First-principles data

| compound | case | method | remark | E_seg relative to a substitutional site in bulk Mo (negative if bound) [eV] |
|---|---|---|---|---|
| Cl segregated at the Σ5 (210)[001] symmetric tilt grain boundary in bcc Mo | solute on the most highly compressed Mo site, 0.89 nm² of boundary per solute atom | r2SCAN meta-GGA | this method missed its lab check | -1.13 |